DFT results

r2SCAN run on Mg3B6C8 [C2/c] finished: density = 2.43 g/cm³, cohesive energy = 6.24 eV/atom
r²SCAN+rVV10 run on scandium gold phosphide (Sc2Au3P4) [P-1] finished: density = 7.11 g/cm³, energy above competing phases = 93 meV/atom, cohesive energy = 4.50 eV/atom, states at Fermi level = 0.09 per eV per atom
r2SCAN run on MnCoNi2Ge2 [Pmma] finished: density = 8.62 g/cm³, energy above competing phases = 122 meV/atom, cohesive energy = 4.34 eV/atom, states at Fermi level = 0.55 per eV per atom
r2SCAN run on WMo3N6 [P63/mcm] finished: density = 8.62 g/cm³, energy above competing phases = -38 meV/atom, cohesive energy = 5.93 eV/atom, states at Fermi level = 0.02 per eV per atom
r²SCAN+U run on pyrochroite manganese hydroxide [P-3m1] finished: density = 3.29 g/cm³, energy above competing phases = -26 meV/atom [measured: density 3.258 g/cm³ (pyrochroite, 291 K, specific gravity)]
r2SCAN run on tetragonal ferrous sulfide finished: density = 3.74 g/cm³, energy above competing phases = -40 meV/atom, cohesive energy = 4.36 eV/atom [measured: density 4.3 g/cm³ (mackinawite, natural mineral, minor Ni, calculated from X-ray cell); FeS (phase not stated): cohesive energy 792 kJ/mol (heats of formation)]
r2SCAN run on hafnium titanium nitride (HfTi2N4) [P-1] finished: density = 6.83 g/cm³, energy above competing phases = 73 meV/atom, cohesive energy = 6.67 eV/atom
r2SCAN run on beryllium indium oxide (Be3In2O4) [P-421m] finished: density = 4.93 g/cm³, energy above competing phases = 54 meV/atom, cohesive energy = 5.34 eV/atom, states at Fermi level = 0.06 per eV per atom
r²SCAN+rVV10 run on zirconium tantalum vanadium selenide (ZrTaV2Se6) [P21] finished: density = 6.83 g/cm³, energy above competing phases = 53 meV/atom, cohesive energy = 5.19 eV/atom, states at Fermi level = 0.32 per eV per atom
r2SCAN run on strontium hexafluorotitanate (SrTiF6) [P2/c] finished: density = 3.70 g/cm³, energy above competing phases = -72 meV/atom, cohesive energy = 5.39 eV/atom
r2SCAN run on lanthanum niobium oxide (La2NbO4) [I-42m] finished: density = 6.24 g/cm³, energy above competing phases = 453 meV/atom, cohesive energy = 6.51 eV/atom
r²SCAN+rVV10 run on copper manganese vanadium telluride (Cu3Mn4VTe8) [P-42m] finished: density = 5.83 g/cm³, energy above competing phases = 43 meV/atom, cohesive energy = 3.58 eV/atom